| crystal | symmetry | case | functional | remark | result |
|---|---|---|---|---|---|
| V2PdAuS4 | P312 | - | MGGAC | - | electronic density of states near the Fermi level (within about 0.4 eV) 0.461 states/eV per atom |
| InAlO3 | P63/mmc | - | PBEsol | - | bulk modulus B0 197 GPa |
| Ba2TiSnO6 | Fm-3m | -0.75% biaxial strain in the (001) plane | rigid-ion Morse (force field) | - | strain-induced change in total energy 1.167 meV atom⁻¹; avg. in-plane stress (+ = tension) -1.893 GPa |
| MnAu14Sn | P4/mmm | - | BEEF-vdW | doubtful: it includes the strain energy of another functional's geometry | ΔHf 0.01 eV atom⁻¹ |